Calculated properties

Q: What does r²SCAN give for orthorhombic Li₂Si₂O₅ (No. 37)?
A: The gap slope with pressure is 48.6 meV/GPa, the calculated gap slope with log volume is -3.96 eV, the calculated least direct gap slope with log volume is -3.88 eV and the hydrostatic bulk modulus is 81.4 GPa.

Task: estimate the r2SCAN+rVV10 result for monoclinic C₈H₇CuO₂S (No. 7).
Answer: gap slope with pressure 16.5 meV/GPa, calculated gap slope with log volume -0.33 eV, calculated least direct gap slope with log volume -0.33 eV and hydrostatic bulk modulus 20.0 GPa

Q: What does r²SCAN give for monoclinic V₅Se₄S₄ (No. 12)?
A: The gap slope with pressure is -2.7 meV/GPa, the calculated gap slope with log volume is 0.19 eV, the calculated least direct gap slope with log volume is 0.01 eV, the log moment slope with log volume is 0.35 and the hydrostatic bulk modulus is 69.5 GPa.

Q: What does r2SCAN+rVV10 give for GaPSe4 (P21/c)?
A: The gap slope with pressure is -219 meV/GPa, the calculated gap slope with log volume is 3.46 eV, the calculated least direct gap slope with log volume is 4.11 eV and the hydrostatic bulk modulus is 15.8 GPa.

Q: What does r²SCAN give for monoclinic RbTaO3 (C2/m)?
A: The gap slope with pressure is 21.2 meV/GPa, the calculated gap slope with log volume is -1.51 eV, the calculated least direct gap slope with log volume is -1.49 eV and the hydrostatic bulk modulus is 71.2 GPa.

Task: estimate the r2SCAN+rVV10 result for luzonite-type In3GaAs4 (P-43m).
Answer: gap slope with pressure 94.2 meV/GPa, calculated gap slope with log volume -5.95 eV, calculated least direct gap slope with log volume -5.95 eV and hydrostatic bulk modulus 63.1 GPa

Q: What does r²SCAN give for rhombohedral LiSbS₂ (No. 148)?
A: The gap slope with pressure is -126 meV/GPa, the calculated gap slope with log volume is 2.80 eV, the calculated least direct gap slope with log volume is 1.89 eV and the hydrostatic bulk modulus is 22.2 GPa.

Task: estimate the r²SCAN result for NaLiAs2S4 (P1).
Answer: gap slope with pressure -142 meV/GPa, calculated gap slope with log volume 3.20 eV, calculated least direct gap slope with log volume 2.89 eV and hydrostatic bulk modulus 22.6 GPa